DFT results

MoSe6W2 (P-6m2, #187) | r2SCAN+rVV10 | mean Bader charge (W): 1.17 e | mean Bader charge (Mo): 1.06 e | mean Bader charge (Se): -0.57 e
Co3FO5 (Pmn21, #31) | r2SCAN+U | mean Bader charge (Co): 1.66 e | mean Bader charge (O): -0.86 e | mean Bader charge (F): -0.67 e
Nb2VS6 (C2/m) | r2SCAN+rVV10 | mean Bader charge (Nb): 1.95 e | mean Bader charge (V): 1.45 e | mean Bader charge (S): -0.89 e
CoNi2Si (P4/mmm, #123) | r²SCAN | mean Bader charge (Ni): -0.18 e | mean Bader charge (Co): -0.04 e | mean Bader charge (Si): 0.41 e
Co4Ni15Ga (P4/mmm) | r²SCAN | mean Bader charge (Co): 0.23 e | mean Bader charge (Ni): -0.09 e | mean Bader charge (Ga): 0.43 e
AsLiO6Si2 (C2/c, #15) | r²SCAN | mean Bader charge (Li): 0.91 e | mean Bader charge (Si): 3.33 e | mean Bader charge (As): 1.87 e | mean Bader charge (O): -1.57 e
Au2BaP4 (Fddd, #70) | r²SCAN | mean Bader charge (Ba): 1.49 e | mean Bader charge (Au): -0.35 e | mean Bader charge (P): -0.20 e
AgIn6Sn2 (C2/m, #12) | r²SCAN | mean Bader charge (Ag): -0.42 e | mean Bader charge (In): 0.13 e | mean Bader charge (Sn): -0.18 e